An O atom (bonded to 1 In, 2 Ga and 1 Zn; 3.13 Å from the defect) at an O vacancy (charge 0; the missing O was bonded to 1 In, 1 Ga and 2 Zn; nearest metals Zn at 2.1 Å, Ga at 2.2 Å, In at 2.3 Å, Zn at 2.4 Å and Zn at 3.0 Å) in low-density amorphous InGaZnO4 (4.75 g/cm³) was studied in HSE06 on r²SCAN geometries (remark: such values missed their lab check; a learned potential made the glass), where its quadrupole coupling C_Q of ¹⁷O equals -3.40 MHz.
A Si atom (bonded to 3 N at 1.86 to 2.04 Å; 0.0 Å from the defect's centre; 1.0 Å into the amorphous Si3N4 from the interface at the N face (000-1) of Al0.25Ga0.75N) at a Si dangling bond (backed by three N) (charge -1; 1.0 Å into the amorphous Si3N4 from the interface at the N face (000-1) of Al0.25Ga0.75N) in a stack of polar-oriented Al0.25Ga0.75N with Si3N4 overlayers was studied in HSE06 ΔSCF (remark: atoms' shifts narrowly missed their lab check; one small model of the interface; the frozen core made Si's shifts 12% too large in test molecules), where its core-level Si 2p binding-energy shift (relative to the same atom without the defect) equals -1.74 eV.
Ru(acac)2 adsorbed on Ru(10-11) (acac: acetylacetonate) was studied in rev-vdW-DF2, where its shortest bond from adsorbate Ru to surface Ru equals 2.56 Å, its shortest bond from adsorbate C to surface Ru equals 2.15 Å, its shortest bond from adsorbate O to surface Ru equals 2.05 Å, its longest C-C bond length within the adsorbate equals 1.52 Å, its longest Ru-O bond length within the adsorbate equals 2.28 Å and its longest C-O bond length within the adsorbate equals 1.44 Å.
Within HSE06 on r²SCAN geometries, β-Ga2O3:Zr (C2/m) with [Zr] = 1.6×10²¹ cm⁻³ (4.17% of the Ga sites) (periodic neutral impurity centers of C1h symmetry, 6 O in the first coordination shell, pristine r2SCAN lattice vectors, non-SOC calculation) (remark: not checked against measurements) is found to have a dopant scattering potential for electrons (rms matrix element times cell volume, between states 0.67 Å⁻¹ apart and 1.21 eV from the band edge) of 6 eV Å³.
the fourth transition state in the aqueous cleavage of the Si-N bond of Si(NHSiH3)(NH2)2-NH2 (a cluster model of silicon nitride) by HF with H3O⁺ (3 further explicit waters, etchant at 1 mol/L, its parts already together, associative path; at this point: Si-F forms) was studied in ωB97M-V/SMD//B3LYP-D4, where its Si-N Wiberg bond order (bond to the leaving group) equals 0.48, its intrinsic atomic orbital charge on the central Si equals 1.77 e, its intrinsic atomic orbital charge on the leaving N equals -0.77 e and its Si-F Wiberg bond order (forming bond) equals 0.11.
A Ge(Al) center in cubic Al3Sc in Pm-3m, cubic was studied in r²SCAN + defect scattering theory (remark: not checked against measurements), where its residual resistivity in the dilute limit equals 1.50 μΩ cm per at.%.
A Ga atom (bonded to 4 O; 2.63 Å from the defect) at an O vacancy holding one H (charge -1; as H on metal; the missing O was bonded to 3 In; nearest metals In at 1.7 Å, In at 1.9 Å, In at 2.4 Å, Ga at 3.4 Å and In at 3.4 Å) in amorphous In-Ga oxide (In:Ga = 1:1) was studied in DFT (r2SCAN) (remark: not checked against measurements; a learned potential made the glass; metals trap two of the electrons, and in HSE06 such forms are almost never as stable as charge +1; without the cell's charged background, about 0.2 eV higher per unit of positive charge; with the core hole its sign may differ), where its initial-state Ga 1s binding-energy shift (relative to its element's mean in the defect-free film) equals -0.02 eV and its initial-state Ga 1s binding-energy shift (relative to the same atom without the defect) equals -0.04 eV.
Within HSE06 at r²SCAN's lattice, the V(O)–H(i) complex in rutile TiO2 in P42/mnm, tetragonal (q = +1, C2v) (remark: the perfect host has unstable modes in r2SCAN; the H fills the vacancy) is found to have a mean distance from H to 3 Ti neighbours (for the defect's H, 78-site cell, one k-point) of 2.115 Å.
Within DFT-PBEsol, randomly distributed Ta vacancies in trigonal Ta2N in P-3m1, trigonal (12.1 defects per 100 lattice sites, i.e. 18% of the Ta sublattice) is found to have a shortest distance from N to the nearest N of 2.78 Å, a shortest distance from N to the nearest Ta of 1.89 Å and a shortest distance from Ta to the nearest Ta of 2.80 Å.
Within binary-encounter-Bethe (BEB) theory on Hartree-Fock orbitals with an ωB97M-V threshold, gaseous OsO2Cl (name: chlorodioxoosmium) (remark: not checked against measurements; Hartree-Fock's electronic state may differ from DFT's) is found to have an electron-impact ionization rate coefficient (Maxwellian electrons, kT = 2 eV) of 9.9e-17 m³/s, an electron-impact ionization rate coefficient (Maxwellian electrons, kT = 3 eV) of 1e-15 m³/s, an electron-impact ionization rate coefficient (Maxwellian electrons, kT = 5 eV) of 8.5e-15 m³/s and an electron-impact ionization rate coefficient (Maxwellian electrons, kT = 10 eV) of 5.3e-14 m³/s.
dissociative electron attachment to gas-phase SiF2(OH)2 forming OH⁻ and SiF2(OH) was studied in PBE0-D3(BJ)//ωB97X-D3(BJ) (remark: not checked against measurements), where its thermochemical threshold energy at 0 K equals 4.10 eV.
the reaction CH2CHO(g) + e⁻ → C2H3⁺(g) + O(g) + 2e⁻ (parent molecule: vinoxy radical) was studied in CCSD(T)//ωB97X-D3(BJ) (remark: not checked against measurements), where its thermochemical threshold energy at 0 K equals 13.99 eV.
Within DFT (r2SCAN), the Σ73 (11 5 0)[001] symmetric tilt grain boundary in bcc W is found to have a radius of the largest interstitial hole, to the nearest nucleus of 2.18 Å.
Within r²SCAN+rVV10, the reaction BCl3 → BCl2* + Cl* (opening one of the surface's Si-O bonds) on dried a-SiO2 with strained, exposed Si sites and 1.4 free OH/nm² (simulation cell cross-section 1.45 nm²) (remark: one patch of a glass that a learned potential made; the slab has a lower form) is found to have a Bader charge of the reacting Si atom at the transition state of 3.30 e, a Bader charge of the reacting O atom at the transition state of -1.64 e, a Bader charge of the reacting B atom at the transition state of 2.13 e and a Bader charge of the reacting Cl atom at the transition state of -0.71 e.
Within HISS, oxygen vacancy (V_O) in amorphous indium gallium zinc oxide with In:Ga:Zn = 5:1:6 (EF = E_CBM, μ = ½E(O2)) (remark: a learned potential made the glass; not checked against measurements) is found to have a standard deviation over samples of the lowest formation energy plus long-range migration barrier (charge +2) of 0.35 eV.
the K + Sr system (two neutral atoms in free space) (zero of energy at infinitely separated atoms, lowest electronic state obtained) was studied in scalar-relativistic CCSD(T) (remark: not checked against measurements), where its interaction energy (2.6 Å apart) equals 2.135 eV, its interaction energy (2.8 Å apart) equals 1.498 eV, its interaction energy (3 Å apart) equals 1.010 eV, its interaction energy (3.25 Å apart) equals 0.527 eV, its interaction energy (3.5 Å apart) equals 0.214 eV and its interaction energy (3.75 Å apart) equals 0.038 eV.
Within RPBE ΔSCF on r²SCAN+rVV10 geometries, a C atom (bonded to 3 H and C) of intact adsorbed MeCHO on clean (111) surface of copper (surface concentration Γ = 1.14 nm⁻²) (remark: not checked against measurements; the hole is probably overscreened in this small cell; a charge-transfer final state, so the main line may lie higher) is found to have a core-level C 1s binding-energy shift (relative to C bonded to 3 H and C in gaseous MeCHO, after adding the adsorbate-free surface's work function) of -0.78 eV.
Within HSE06 (relaxed in HSE06), oxygen vacancy (V_O) in amorphous indium gallium zinc oxide with In:Ga:Zn = 4:1:1 (174-atom supercell, sample 1, EF at the CBM, referenced to ½O2) (remark: a learned potential made the glass; not checked against measurements) is found to have a formation energy at the most stable site (charge 0) of 2.42 eV.
Within scalar-relativistic Hartree-Fock, the O + Sr system (two neutral atoms in free space) (zero of energy at infinitely separated atoms, lowest electronic state obtained) (remark: not checked against measurements) is found to have an interaction energy (0.45 Å apart) of 873.1 eV, an interaction energy (0.5 Å apart) of 651.3 eV, an interaction energy (0.6 Å apart) of 381.2 eV, an interaction energy (0.7 Å apart) of 225.2 eV, an interaction energy (0.8 Å apart) of 131.6 eV and an interaction energy (0.9 Å apart) of 76.98 eV.
gaseous SbCl4 (name: antimony tetrachloride) was studied in ωB97M-V without VV10//ωB97X-D3(BJ) (remark: not checked against measurements), where its mean static electronic polarizability equals 15.8 Å³.
A free-standing 0.66 nm thick (100) film of CoSi in P213 (12 atomic layers, both faces Co/Si-terminated and cut 1.32 Å above the next Co/Si layer) was studied in DFT (r2SCAN) (remark: magnetic here, unlike the bulk, perhaps spuriously), where its relaxed interlayer spacing (layers 1 and 2 from the top) equals 0.152 Å, its relaxed interlayer spacing (layers 2 and 3 from the top) equals 1.177 Å and its relaxed interlayer spacing (layers 3 and 4 from the top, negative as they have swapped) equals -0.072 Å.
Ni on Ga's site in beta-Ga2O3 in C2/m (on the Ga site with 6 O neighbours at a mean 2.00 Å, net spin 1 μB at charge 0 and 2 μB at charge -1) was studied in HISS (remark: a lower electronic state was found; the host also self-traps holes; from an extrapolated curve; such barriers missed their lab check, and real ones can be far lower), where its classical capture barrier from the configuration-coordinate curves (hole capture at charge -1) equals 0.16 eV.
The removal of one surface atom as Al(g) on S-covered Al(110) at a coverage of 13.3 S atoms/nm², starting from the clean surface (0.90 nm^2 surface supercell) was studied in RPBE//r²SCAN+rVV10 (remark: not checked against measurements; a rebuilt layer, which a real surface needn't reach; an upper bound), where its removal energy (at the easiest site found, with any ligands taken from the surface) equals 4.01 eV.
Within ωB97M-V//ωB97X-D3(BJ), the AlCl2⁺ + SH dissociation channel of isolated AlCl2(SH)⁺ (remark: not checked against measurements) is found to have a dissociation energy at 0 K of 1.69 eV.